Compound	Symmetry	Case	Functional	Result
N1 Ti1	No. 225	decohesion at a (100) layer of chromium atoms substituting for titanium, 2.79 Cr/nm² (1 per 4 in-plane primitive cells), charge-neutral cell, cleavage between planes 2.12 Å apart, Ti and N outermost on both faces, Cr on the relaxed post-cleavage surface	DFT (r2SCAN)	Bader charge on Cr 1.33 e; shortest Cr-N interatomic distance 2.143 angstrom; Cr height above the topmost host atom 0.03 angstrom; μ(Cr) 2.98 μ_B
Ni1 Si1	No. 62	one excess Cr atom, having replaced one Ni by kick-out, that Ni pushed off its site	DFT (r2SCAN)	Bader charge on Cr 0.59 e; μ(Cr) 1.97 μ_B; defect relaxation volume 16.6 Å³; shortest Cr-Si interatomic distance 2.36 angstrom; shortest Cr-Ni interatomic distance 2.48 angstrom